DFT results

At the DFT (r2SCAN) level, an O atom (bonded to 1 In, 1 Ga and 1 Zn; to 1 In, 1 Ga and 2 Zn without the defect; 2.56 Å from the defect) at interstitial H (charge -1; as a hydroxyl; nearest metals Zn at 2.4 Å, Zn at 2.5 Å, In at 2.6 Å, Zn at 3.0 Å and Ga at 3.4 Å) in amorphous-phase InGaZnO4 (remark: such values missed their lab check; a learned potential made the glass; metals trap two of the electrons, and in HSE06 such forms are almost never as stable as charge +1) shows a quadrupole coupling C_Q of ¹⁷O of 5.40 MHz and a field-gradient asymmetry η of 0.25.

According to HSE06 on r2SCAN+rVV10 geometries, sphalerite-type Al0.67Sc0.33N with La occupying 4.17% of the cation sublattice (no applied stress, one SQS realization with cell contents Al30Sc16La2N48) (remark: not checked against measurements) has an energy relative to the wurtzite phase of 124.8 meV per formula unit.

At the DFT (r2SCAN) level, an In atom (neighbours O at 2.01, 2.13, 2.19 and 2.22 Å; nearest metal Ga at 2.86 Å; 1.91 Å from the defect) with the most spin in its sphere at an O vacancy (charge +1; the missing O was bonded to 3 In and 1 Ga; nearest metals In at 1.9 Å, In at 2.3 Å, In at 2.5 Å, Ga at 2.8 Å and In at 3.8 Å) in amorphous In-Ga-Zn oxide (In:Ga:Zn = 3:2:1) (remark: not checked against measurements; a learned potential made the glass; it may ionize in a larger cell; this method's Ga and In couplings were 30 to 70% too small in two measured radicals; the isotropic part lacks core polarization; this form is never the stable one in HSE06) shows an isotropic ¹¹⁵In hyperfine coupling of 2270 MHz, a principal ¹¹⁵In hyperfine value (smallest in size) of 2208 MHz, a principal ¹¹⁵In hyperfine value (middle in size) of 2213 MHz and a principal ¹¹⁵In hyperfine value (largest in size) of 2390 MHz.

At the harmonic transition-state theory on optB88-vdW//rev-vdW-DF2 level, MoHO2I* → MoO2I* + H* on Mo(110) (remark: the same calculation in rev-vdW-DF2 missed its lab check on barriers; a bond is so stretched that an adsorbate may be little more than its pieces) shows a log10 of the backward rate constant in s⁻¹ (300 °C, per site at unit coverages) of 7.6.

At the B2GP-PLYP-D3(BJ)//ωB97X-D3(BJ) level, the gas-phase dissociative ionization e⁻ + MgBr(NH2) → MgBr⁺ + NH2 + 2 e⁻ (remark: not checked against measurements) shows a thermochemical threshold energy at 0 K of 11.10 eV.

At the B3LYP-D4/C-PCM level, the first transition state in the aqueous cleavage of the Si-O bond of Si(CH3)(OH)2-OSiH3 (a cluster model of a low-k organosilicate) by NH3 (3 further explicit waters, etchant at 1 mol/L, associative path; at this point: Si-N forms) shows a Si-O distance (bond to the leaving group) of 1.682 Å, a magnitude of the imaginary frequency of 65 cm-1, a Si-N distance (forming bond) of 2.621 Å and an angle between the forming bond and the bond to the leaving group of 175 degrees.

At the PBEsol on r2SCAN+rVV10 geometries level, anatase TiO2 co-doped with 1 Pb and 2 Ta on Ti sites per 8 formula units (most favorable arrangement found, P2 symmetry, no external stress, a ≤ b in the ideal anatase frame) (remark: not checked against measurements) shows a mean Born effective charge of Ti along a of 6.06 e, a mean Born effective charge of Ti along b of 6.06 e, a mean Born effective charge of Ti along c of 5.18 e, a mean Born effective charge of Ta along a of 7.56 e, a mean Born effective charge of Ta along b of 7.56 e and a mean Born effective charge of Ta along c of 6.90 e.

According to rev-vdW-DF2, CH3NH on Al/Rh-terminated RhAl(110) has a shortest bond from adsorbate N to surface Al of 1.93 Å, a shortest bond from adsorbate N to surface Rh of 2.23 Å, a C-H bond length within the adsorbate of 1.10 Å, a C-N bond length within the adsorbate of 1.48 Å and a N-H bond length within the adsorbate of 1.02 Å.

According to RPBE, the Ru(0001)/β-Si3N4(0001) CSL heterointerface containing Co (interfacial solute density of one atom per 1.58 nm², 25:3 surface cells in coincidence at 30°, Si3N4 side strained by 2.6% and 2.6%) (remark: the same calculation in r2SCAN missed its lab check; an idealized interface, with no sites tried inside the Si3N4; includes a transfer of charge that parted faces wouldn't have) has a Rice-Wang change in the work of separation per solute atom (negative if embrittling) (solute on the Si3N4 fracture surface) of 1.16 eV.

According to r2SCAN+rVV10, the etch step (*O)Si(CH3)3 + H2O(g) → *OH + Si(CH3)3(OH)(g) (H2O breaking the last Si-O back bond) on α-cristobalite SiO2(101) surface with 4.9 single silanols/nm² (simulation cell of 1.63 nm²) has a zero-point correction to the activation barrier (from the adsorbed state) of -0.03 eV, a zero-point correction to the transition-state energy (relative to the separated reactants) of 0.10 eV, a zero-point correction to the adsorption energy before reaction of 0.13 eV and a zero-point correction to the reaction energy (from the separated reactants to the separated products) of 0.03 eV.

According to DD-PBE0 on HSE06 geometries, a vacancy of In next to a vacancy of P in zinc-blende InP (F-43m) (charge -1, spin 1/2, about C3v symmetry, nucleus: In with 4 P at 2.56 to 2.58 Å, 4.01 Å from the atom with the most spin, mean of 6 alike) (remark: this charge is never the stable one; the isotropic part lacks core polarization) has an isotropic ¹¹⁵In hyperfine coupling a of 37.9 MHz and an axial ¹¹⁵In hyperfine coupling b (A∥ = a + 2b) of 2.39 MHz.

At the r2SCAN+rVV10//rev-vdW-DF2 level, an adlayer of CH3CH(CH2)CH3 on Al/Sc-terminated Al3Sc(111) (1.16 nm² cell) (remark: not checked against measurements) shows a mean formation energy per adsorbate (0.9 per nm², against CH4(g) and H2(g)) of 2.32 eV, a mean formation energy per adsorbate (1.7 per nm², against CH4(g) and H2(g)) of 2.32 eV, a mean formation energy per adsorbate (2.6 per nm², against CH4(g) and H2(g)) of 2.32 eV, a mean formation energy per adsorbate (3.4 per nm², against CH4(g) and H2(g)) of 2.29 eV, a mean formation energy per adsorbate (4.3 per nm², against CH4(g) and H2(g)) of 2.51 eV and a mean formation energy per adsorbate (5.2 per nm², against CH4(g) and H2(g)) of 2.75 eV.

At the LAK on r2SCAN geometries level, an O atom (of a hydroxyl; neighbours In at 2.13 Å (which has 5 O), In at 2.27 Å (6 O); H at 0.969 Å; 0.97 Å from the defect) at interstitial H (charge -1; as a hydroxyl; nearest metals In at 2.6 Å, In at 2.7 Å, Zn at 2.8 Å, Ga at 2.8 Å and Zn at 3.2 Å) in amorphous InGaZnO_x (In/Ga/Zn molar ratio 2/1/1) (remark: such values missed their lab check; a learned potential made the glass; it may ionize in a larger cell; metals trap two of the electrons, and in HSE06 such forms are almost never as stable as charge +1; the sign means little, as η is near 1) shows a quadrupole coupling C_Q of ¹⁷O of 6.95 MHz and a field-gradient asymmetry η of 0.94.

According to r2SCAN+rVV10, the tetragonal polymorph (P42/nmc) of HfO2 alloyed with cerium on 12.5% of the metal sites with the solute atoms clustered next to one another (σ = 0, Hf28Ce4O64 supercell) (remark: this method missed its lab check; the tetragonal cell is distorted, and is tetragonal only on average; the cell is held, and may deform if free; functionals disagree widely) has a mean static permittivity (at fixed strain) of 66.3, a lowest principal static permittivity (at fixed strain) of 19.9, a middle principal static permittivity (at fixed strain) of 77.9 and a highest principal static permittivity (at fixed strain) of 101.2.

According to rev-vdW-DF2, the reaction CHCHC* + O* → CCHC* + OH* on Ru(0001) (remark: this method missed its lab check) has an activation barrier from the separately adsorbed reactants of 1.75 eV.

At the r2SCAN-D4//ωB97X-D3(BJ) level, the gas-phase dissociative ionization e⁻ + ZnEt2 → ZnEt + C2H5⁺ + 2 e⁻ (remark: not checked against measurements) shows a thermochemical threshold energy at 0 K of 10.83 eV.